Computed values

RbIBrCl [Pnma]; r2SCAN, of the electrons alone, at long wavelengths; double refraction 0.537; refractive index n 1.938
La$_2$Ni$_2$I [P6$_3$/mmc]; r2SCAN+rVV10; calculated band gap 0.00 eV
Li$_2$CuP [P6$_3$/mmc]; DFT (r2SCAN); electron-phonon resistivity at 300 K 29.2 μΩ-cm
AgIn2Se3I [P1]; r2SCAN+rVV10; effective hole mass m$_h$* along the direction of largest mass 3.29 m_e; VB1–VB2 splitting at the VBM 0.09 eV; smallest vertical gap to the next band up among states near the conduction band edge 1.49 eV; minimum splitting between the top two valence bands near the VBM 0.01 eV